HfTi3P4 (P3m1) / r²SCAN / volume 16.1 Å³ per atom
Sn2NpLi3S6 (C2/m, no. 12) / r²SCAN / volume 20.8 Å³ per atom
RbCdP (P-6m2) / r²SCAN+rVV10 / volume 29.6 Å³ per atom
Ga9Fe13 (C2/m, no. 12) / r²SCAN / volume 13.0 Å³ per atom
BaAuIn2Sn (Imm2) / r²SCAN / volume 28.1 Å³ per atom
Hg2Ag2RbF7 (Immm, no. 71) / r²SCAN / volume 17.4 Å³ per atom
TlNaCsAs (Imm2, no. 44) / r²SCAN+rVV10 / volume 36.5 Å³ per atom
Zn6Cu5Ir (Cmmm, no. 65) / r²SCAN / volume 12.7 Å³ per atom
C22H40N14S4 (P-1) / r²SCAN+rVV10 / volume 9.5 Å³ per atom
Tl4HgOSe (P21/m, no. 11) / r²SCAN+rVV10 / volume 27.7 Å³ per atom
NH4CsCl2 (I41/amd, no. 141) / r²SCAN / volume 19.5 Å³ per atom
Zr5ZnBi3 (P63/mcm) / r²SCAN / volume 22.1 Å³ per atom
AlCuRb2P2 (Ibam, no. 72) / r²SCAN+rVV10 / volume 23.0 Å³ per atom
Gd3Si2O8Br (Ima2) / r²SCAN / volume 14.2 Å³ per atom
NbW4Cr (P4/mmm) / r²SCAN / volume 15.5 Å³ per atom
Ba2MgAg3In4 (P-4m2) / r²SCAN / volume 27.5 Å³ per atom